| crystal | space group | case | method | remark | result |
|---|---|---|---|---|---|
| isolated neutral Ni–Sb atom pair | - | μ < 0 if Sb is δ−, lowest-energy electronic solution found | scalar-relativistic r2SCAN | - | electric dipole moment at an internuclear distance of 2.2 Å -2.12 D |
| interstitial H in amorphous In-Ga-Zn oxide (In:Ga:Zn = 1:3:2) | - | 168-atom sample no. 3 | HSE06 (relaxed in HSE06) + transition-state theory with r2SCAN prefactors | a learned potential made the glass; the activation energy is too high, to judge by measurements | Arrhenius activation energy of the defect diffusivity (q = +1, 100–400 °C) 1.71 eV; log10 of the diffusion prefactor in cm²/s (charge +1, 100 to 400 °C) -1.5 |
| gas-phase reaction Co(acac)2 + AlH$_{3}$ → CoH(acac) + AlH$_{2}$(acac) | - | acac: acetylacetonate | PW6B95-D3(BJ)//ωB97X-D3(BJ) | not checked against measurements; one step's saddle wasn't found in DFT | transition-state enthalpy at 298 K (relative to the separated reactants, quartet path, step 2 of 2) -122.9 kJ/mol |
| Si(100)-(2×1), with one H on each dimer atom | - | reaction Si-H* + Mo(PhEt)2 → Si-Mo(PhEt)(PhEt·H)* (Mo(PhEt)2 = bis(ethylbenzene)molybdenum), 1.18 nm² cell, gas at 10 Pa | transition-state theory on rev-vdW-DF2//r2SCAN+rVV10 | this method missed its lab check on sticking probabilities; a lower path may exist; crowded by its periodic images; the saddle may be that of another motion | log10(k$_{rev}$/s⁻¹) at 250 °C 8.5 |
| the gas-phase reaction MoO2Br2 + cyclo[CH2SiH2CH2SiH2] → MoO2(CH2SiH2CH2SiH2Br)Br | - | second reactant: a molecular model of a carbosilane ring of two Si; surface modeled: a low-k organosilicate | ωB97X-D3(BJ) | the new group bends back onto the metal, which a surface may not allow | q(Mo) (Hirshfeld, product) 0.83 e; q$_{Hirshfeld}$(Si) at the reaction site in the product 0.34 e |
| perovskite SrTiO$_{3}$ with 1 Ti replaced by Hf in a supercell of 4 formula units | - | (001) film coherently strained to SrRuO$_{3}$, space group P1, pseudocubic axes with a ≤ b | DFT (LDA) | not checked against measurements; functionals give different space groups; for one orientation of the dopants | lattice parameter along the a axis 3.864 Å; unit cell parameter b 3.864 Å; lattice parameter c 3.964 Å; V per formula unit 59.19 Å³; average cation–anion–cation bond angle between linked octahedra 168.2 deg |
| C$_{2}$H$_{5}$(ads) on hex. MoSi$_{2}$(10-11) (Si-term.) | - | - | r2SCAN+rVV10//rev-vdW-DF2 | the same calculation in rev-vdW-DF2 missed its lab check | reaction energy of formation from gaseous CH$_{4}$ and gaseous H$_{2}$ 0.60 eV |
| CoAl | Pm-3m | free-standing 3.02 nm thick (111) film, 37 atomic layers, both faces Al-terminated, 300 K, current along [10-1] | RPBE on rescaled PBEsol geometries | not checked against measurements | ballistic conductance per unit width for a Fermi level shift of -0.2 eV 15.6 G₀/nm; ballistic conductance per unit width for a Fermi level shift of -0.1 eV 16.2 G₀/nm; ballistic conductance per unit width for a Fermi level shift of +0.1 eV 16.0 G₀/nm; ballistic conductance per unit width for a Fermi level shift of +0.2 eV 19.7 G₀/nm |
| (2×2)-O/Ru(0001) (0.25 ML, hcp hollow) | - | surface Ru atom (bonded to 9 Ru, and to C of the adsorbate; 1.2 Å below the adsorbate-free surface's top heavy atom) beside intact adsorbed thiophene, adsorbate coverage of 0.99 per nm² | r2SCAN on r2SCAN+rVV10 geometries | partly dissociated, with a bond stretched by over 18%; a bond of the surface opens | ground-state QTAIM charge of Ru 0.12 e; Bader charge on Ru in the core-hole state, including the charge of the hole -0.20 e |
| the reaction SiHN(C(CH3)(NCH3))(CH3)* → SiN(C(CH3)(NCH3))(CH3)* + H* on Ni(111) | - | - | optB88-vdW//rev-vdW-DF2 | the same calculation in rev-vdW-DF2 missed its lab check | reaction barrier measured from the adsorbed reactant 0.49 eV |
| gaseous Si(OH)4 | - | name: tetrahydroxysilane | ωB97M-V//ωB97X-D3(BJ) | - | ΔE$_{relax}$ (cation, neutral geometry → cation geometry) -0.84 eV |
| a-HfO$_{2}$ slab with 6.7 surface OH per nm² | - | reaction O-H* + Hf(NMe2)4 → O-Hf(NMe2)3* + HNMe2 (Hf(NMe2)4 = tetrakis(dimethylamido)hafnium) at a full inhibitor layer of ethanethiol (bound by EtSH + OH* → C2H5S* + H2O; 3.3 per nm²), less one molecule per cell,, surface cell area 1.19 nm² | optB88-vdW//r2SCAN+rVV10 | not checked against measurements; an unconfirmed saddle; one patch of a glass that a learned potential made | apparent activation energy relative to the separated reactants -1.61 eV; ΔE$_{TS}$, inhibited minus uninhibited surface, each at its best site 0.40 eV |